crystal, symmetry, case, method, remark, direction-averaged hole mass m_h (harmonic mean) [m0]
SiO2, P21/c, -1.5% biaxial strain in the (100) plane, TASK, -, 2.460
Mg6SnO8, Fm-3m, "ε_biax = +1.5% in the (001) plane, all other strains zero", MS0, doubtful, 1.638
YAuOSe, Cmme, -, DFT (r2SCAN), doubtful, 0.320
GaAl3B2N6, P3m1, at 5 GPa, DFT (r2SCAN), -, 0.821
MgBeZn2Te4, P3m1, -, DFT (r2SCAN), -, 0.363
BaPb4Se5, Immm, -, SCAN, doubtful, 0.265
MgAl2GeN4, I-42m, -, DFT (PBEsol), doubtful, 0.705
Al4GaNP4, Imm2, -2% uniaxial strain along [001], TASK, -, 0.457